First-principles data

amorphous-phase InGaZnO$_4$, O atom (bonded to 1 In, 1 Ga and 1 Zn; 2.47 Å from the defect) at an O vacancy with one H 2.7 Å away (charge -1; as H on metal; the missing O was bonded to 1 In and 2 Zn; the metals nearest to the vacant site are Zn at 1.2 Å, Zn at 1.8 Å, In at 2.3 Å, Ga at 2.9 Å and Ga at 2.9 Å) by DFT (r2SCAN) (remark: such values missed their lab check; a learned potential made the glass; metals trap two of the electrons, and in HSE06 such forms are almost never as stable as charge +1) → NQCC C_Q for ¹⁷O 4.67 MHz, asymmetry parameter η of the electric field gradient tensor 0.65
intermediate of the gas-phase silylation Rh(hfac)(CO)2 + SiHCl3 → Rh(SiCl3)(CO)2 + Hhfac, singlet, whose only reacting bonds are the old Rh-O and the new Rh-Si; Hhfac: hexafluoroacetylacetone (enol), hfac: hexafluoroacetylacetonate by PW6B95-D3(BJ)//ωB97X-D3(BJ) (remark: not checked against measurements) → H − H(separated reactants) at 298 K 4.8 kJ/mol
gas-phase insertion Pt(CH3)2(cod) + SiHCl → Pt(SiHClCH3)(CH3)(cod), cod: 1,5-cyclooctadiene by PBE0-D3(BJ)//ωB97X-D3(BJ) (remark: the same calculation in ωB97M-V missed its lab check on transition metals' reaction enthalpies) → enthalpy of reaction at 298 K -316.7 kJ/mol
outward migration of B at the tetragonal MoSi$_2$(110) surface with mixed Mo/Si termination, from the preferred subsurface site in the top 2.15 Å to the preferred adsorption site, at 1.9 B atoms per nm² by rev-vdW-DF2 (remark: not checked against measurements; metastable, as a structure with a displaced host atom lies lower; the highest saddle may be that of a move along the surface; the saddle leads to a state with a displaced host atom) → overall energy barrier without zero-point correction 0.23 eV, ZPE correction to the activation energy -0.02 eV, kinetic prefactor (300 °C) 9.9e+12 s⁻¹
gaseous MoOCl(OtBu), name: (tert-butoxo)chlorooxomolybdenum by binary-encounter-Bethe (BEB) theory on G0W0 levels//ωB97X-D3(BJ) (remark: not checked against measurements) → total cross section for ionization by electron impact at 70 eV 22.6 Å², total cross section for ionization by electron impact at 100 eV 22.3 Å², total cross section for ionization by electron impact at 200 eV 18.0 Å², total cross section for ionization by electron impact at 500 eV 10.7 Å², total cross section for ionization by electron impact at 1000 eV 6.51 Å²
bare GaN(10-10), surface Ga atom (bonded to 3 N, and to F of the adsorbate; 0.1 Å below the adsorbate-free surface's top heavy atom; Ga-N 1.83 to 1.93 Å, Ga-adsorbate F 1.98 Å) beside intact adsorbed WF6, coverage 1.01 per nm² by PBEsol ΔSCF on r2SCAN+rVV10 geometries (remark: its lab check passed, but had no case like this; partly dissociated, with a bond stretched by over 18%; its calibration, in a metal, may not carry over) → Ga 2p3/2 binding energy (referenced to the vacuum level of the adsorbate-free surface, calibrated to one measured line) 1121.96 eV
an extra Ir atom in amorphous Y2Si2O7, Fermi level at mid-gap by HSE06 on r2SCAN geometries (remark: not checked against measurements; a learned potential made the glass) → equilibrium charge state 1 e
hydroxylated (001) surface of anatase TiO$_2$ with 4.7 terminal OH groups per nm², N atom (bonded to 3 H, and to Ti of the surface) of intact adsorbed NH3, areal coverage of 0.78 per square nanometer by r2SCAN on r2SCAN+rVV10 geometries (remark: the real surface's full reconstruction is left out; at best metastable, as a reacted form is lower) → atoms-in-molecules (AIM) charge on N in the ground state -1.22 e, Bader atomic charge q(N) in the core-hole final state, hole charge counted -1.27 e, ΔN$_{Bader}$ of the adsorbate (core-hole state minus ground state, overestimates charge transfer) 0.18